{"formula": "stannite Cu2ZnGeS4", "sg": "I-42m", "xc": "HSE06", "calculated smallest direct gap [eV]": 1.640, "measured": "band gap = 2.25 eV (stannite, 300 K, direct)"}
{"formula": "Rb3AsSe4", "sg": "I-43m", "xc": "evGW0@PBEsol", "calculated smallest direct gap [eV]": 3.396}
{"formula": "MgScPtZn intermetallic", "sg": "#216", "xc": "PBEsol", "ΔEf [eV per atom]": -0.70}
{"formula": "ordered BeS0.5Se0.5", "sg": "#115", "xc": "B3PW91", "mean atomic volume [Å3/atom]": 15.7}